Simulation summary

GaInK2S4 (#5), superlattice period 1 + 1 / DFT-r2SCAN / mean distance from In to its 4 nearest neighbours 2.465 Å / mean distance from Ga to its 4 nearest neighbours 2.301 Å
InAlAg2Se4 (#4), superlattice period 2 + 2 / DFT-r2SCAN / mean distance from In to its 4 nearest neighbours 2.645 Å / mean distance from Al to its 4 nearest neighbours 2.427 Å
InKS2 (#5) / DFT-r2SCAN / mean distance from In to its 4 nearest neighbours 2.480 Å